DFT results

Crystal	Case	Theory	Remark	Apparent barrier (transition state vs. separated reactants) [eV]
Cu (111), bare	reaction [C6H6N]* + HfCp2Me2 → Me* + [C6H6N]Hf(C5H5)2Me (HfCp2Me2 = bis(cyclopentadienyl)dimethylhafnium) at a full inhibitor layer of aniline (bound by aniline → C6H6N* + ½ H2; 5.4 per nm²), 1.48 nm² surface unit cell	optB88-vdW//r²SCAN+rVV10	not checked against measurements; a higher saddle may lie on the way; a surface atom is drawn up, over an unknown barrier; an inhibitor lifts off the surface, over an unknown barrier; includes a rearrangement of the surface; the top may be a constrained point on the way into the layer	0.88